DFT results

Zn on Al's site near the interface of amorphous Al2O3 on amorphous InGaZnO4 (1.3 Å into the amorphous Al2O3 from interface 2, at a site bonded to 4 O) was studied in TASK (remark: one site in one model; shallow levels aren't counted), where its stable charge with the Fermi level at the VBM of amorphous InGaZnO4 equals 0.00 e and its stable charge with the Fermi level at the CBM of amorphous InGaZnO4 equals -1 e.
substitutional C on an O site with added H near the amorphous SiO2/amorphous InGaZnO4 interface (6.4 Å into the a-InGaZnO4 from interface 2) was studied in r2SCAN (remark: one site in one model; shallow levels aren't counted; includes a wider rearrangement of the stack; its depth differs with its charge), where its stable charge with the Fermi level at the VBM of amorphous InGaZnO4 equals 7 e and its stable charge with the Fermi level at the CBM of amorphous InGaZnO4 equals 5 e.
Within HSE06, oxygen interstitial close to the amorphous HfO2/amorphous InGaZnO4 interface (1.1 Å inside amorphous InGaZnO4 from interface 1, 1×Hf + 1×O + 1×Zn bonding in charge state +2, 2×In + 1×Zn in charge state -2) (remark: one site in one model; shallow levels aren't counted; includes a wider rearrangement of the stack; the defect moves or rebonds away from this site) is found to have a stable charge with the Fermi level at the VBM of amorphous InGaZnO4 of 2 e and a stable charge with the Fermi level at the CBM of amorphous InGaZnO4 of -2 e.